Simulation summary

r2SCAN predicts that rhombohedral Ni2Pa3S2 (space group R-3m, No. 166) has a mass per unit volume of 10.65 g/cm³, an energy above the convex hull of competing phases of 89 meV per atom, an energy of cohesion of 5.97 eV/atom and a density of states at the Fermi energy of 1.57 per eV per atom. r2SCAN gives Li2Mg5Ni3O10 (space group P-1) a rigidity modulus of 109 GPa and a Young's modulus of elasticity of 266 GPa. HSE06, on r2SCAN+rVV10's cells predicts that orthorhombic ZrCuCsSe3 (space group Cmcm, No. 63) has a pressure derivative of the HSE06 energy gap of -29.6 meV per GPa and a HSE06 band gap volume deformation potential of 1.11 eV. r2SCAN gives tetragonal PtIr2Mg5 (space group P4/mmm, No. 123) a cell volume per atom of 16.3 A^3/atom. spin-polarised G0W0@HSE06 (with PBE+U's spin-orbit coupling added) gives orthorhombic FeCdF4 (space group Cmmm, No. 65) (start: HSE06) a HSE06+G0W0 band gap with spin-orbit coupling of 4.03 eV, an exchange splitting of the conduction band minimum from G0W0 on top of HSE06 including spin-orbit coupling of 0.00 eV and an E(lowest empty d) − E_CBM (G₀W₀/HSE06 + SOC) of 3.07 eV. r2SCAN+D4 gives rhombohedral GdCl2 (space group R3m, No. 160) (remark: the magnetic order is undecided) a total magnetic moment per atom of 2.67 μ_B/atom. r2SCAN predicts that monoclinic CaBaLi2N2 (space group P2_1/m, No. 11) has a mass per unit volume of 3.75 g/cm³, an energy above the convex hull of competing phases of 22 meV per atom and an energy of cohesion of 3.44 eV/atom. r2SCAN predicts that cubic Ni2MnMg3 (space group Fd-3m, No. 227) (remark: the magnetic order is undecided) has a total magnetic moment per atom of 0.65 μ_B/atom. HSE06 gives trigonal CuLi5Se3 (space group P3m1, No. 156) a cell volume per atom of 17.3 A^3/atom. r2SCAN predicts that orthorhombic FeLi2Cl4 (space group Cmmm, No. 65) has a mass per unit volume of 2.61 g/cm³, an energy above the convex hull of competing phases of -1 meV per atom and an energy of cohesion of 3.51 eV/atom. PBE predicts that hexagonal Ag12Te5S2 (space group P6/mmm, No. 191) has a total magnetic moment per atom of 0.00 μ_B/atom. r2SCAN+rVV10 gives orthorhombic NbAg2RbS4 (space group Ama2, No. 40) a mass per unit volume of 4.01 g/cm³, an energy above the convex hull of competing phases of 14 meV per atom and an energy of cohesion of 4.14 eV/atom.